DFT results

| formula | symmetry | case | functional | remark | result |
|---|---|---|---|---|---|
| TiNbSi4 | C2/m | +1.5% biaxial strain in the (001) plane | BLYP | - | density of states within about 0.4 eV of the Fermi level 0.429 states/eV per atom |
| Nb₂CoAl₄ | No. 8 | FM | DFT (PBEsol) | - | volume 15.1 Å³ per atom |
| Ca₂ZnO₃ | No. 71 | - | DFT-LDA | - | bulk modulus 141 GPa |
| Ba₃Ti₂O₇ | No. 44 | - | rigid-ion Morse (force field) | doubtful | volume 14.3 Å³ per atom |
| ScTiNi₂ | No. 123 | - | PET-OMat-S (machine-learned potential) | - | volume 14.8 Å³ per atom |
| NdCuAl | No. 189 | - | v2-sregTM | - | density of states within about 0.2 eV of the Fermi level 0.971 states/eV per atom; spin polarisation near the Fermi level 54.12 %; largest spin moment on one atom 2.921 μB |
| SrMoWS₆ | No. 15 | - | HSE06 hybrid DFT | - | energy relative to the C2 order -0.130 meV/atom |
| Pd2S3 | R-3m | - | r2SCAN+rVV10 | - | formation energy -0.30 eV per atom |
| Sr2LuO3F | P4/nmm | - | SevenNet-0+D3(BJ) (machine-learned potential) | - | volume 16.4 Å³ per atom |
| Pd3Au2Ga2 | C2/m | - | DFT (PBEsol) | - | formation energy -0.40 eV per atom |
| RuIrO₄ | No. 65 | - | optB88-vdW | - | density of states within about 0.2 eV of the Fermi level 0.476 states/eV per atom |
| C₄Cl₃CoO₄Si | No. 146 | under 4.5 GPa | PBEsol0 | - | computed band gap 5.99 eV |